Q: What does DFT (r2SCAN) give for AlTi2C (space group P63/mmc)?
A: The shear elastic modulus is 112 GPa and the tensile modulus is 267 GPa.
Measurements on AlTi2C (MAX phase, P63/mmc) find a Young's modulus of 277 GPa. Measurements on AlTi2C (MAX phase, hexagonal, P63/mmc) find a shear modulus of 119 GPa.

Q: What does r2SCAN+rVV10 give for ordered Mg0.75Zn2.25As2 (space group I212121)?
A: The shear elastic modulus is 31 GPa and the tensile modulus is 80 GPa.

Task: estimate the DFT (r2SCAN) result for VZnO3 (space group Cc).
Answer: shear elastic modulus 82 GPa and tensile modulus 210 GPa

Q: What does r2SCAN+U give for Ag2Ni4MnFePd2P6O24 (space group C2)?
A: The shear elastic modulus is 50 GPa and the tensile modulus is 133 GPa.

Q: What does DFT (r2SCAN) give for Al2BeSiO6 (space group P-1)?
A: The shear elastic modulus is 140 GPa and the tensile modulus is 344 GPa.

Task: estimate the r2SCAN+U result for Ni(BrO3)2 (space group Pa-3).
Answer: shear elastic modulus 11 GPa and tensile modulus 30 GPa

Task: estimate the r2SCAN+rVV10 result for BeNH (space group P-3m1).
Answer: shear elastic modulus 29 GPa and tensile modulus 76 GPa

Q: What does r2SCAN+rVV10 give for VKCl6 (space group I-4)?
A: The shear elastic modulus is 4 GPa and the tensile modulus is 11 GPa.

Task: estimate the r2SCAN+rVV10 result for Cs4Si4Te3Se7 (space group P213).
Answer: shear elastic modulus 4 GPa and tensile modulus 12 GPa

Q: What does r2SCAN+rVV10 give for 1T'''-MoS2?
A: The shear elastic modulus is 35 GPa and the tensile modulus is 86 GPa.
Experimentally, MoS2 (phase not stated) has a Young's modulus of 270 GPa (ultrathin 2D layer).

Task: estimate the r2SCAN+rVV10 result for BiRhMg (space group F-43m).
Answer: shear elastic modulus 32 GPa and tensile modulus 85 GPa

Task: estimate the DFT (r2SCAN) result for La2NiRuO6 (space group P21/c).
Answer: shear elastic modulus 53 GPa and tensile modulus 143 GPa

Q: What does DFT (r2SCAN) give for CdSrOS (space group P63mc)?
A: The shear elastic modulus is 27 GPa and the tensile modulus is 70 GPa.

Task: estimate the DFT (r2SCAN) result for LuBi3O6 (space group R3).
Answer: shear elastic modulus 19 GPa and tensile modulus 53 GPa

Task: estimate the DFT-PBEsol result for LiFeP (space group P4/nmm).
Answer: shear elastic modulus 54 GPa and tensile modulus 133 GPa

Q: What does r2SCAN+rVV10 give for In4S3 (space group Pnnm)?
A: The shear elastic modulus is 20 GPa and the tensile modulus is 50 GPa.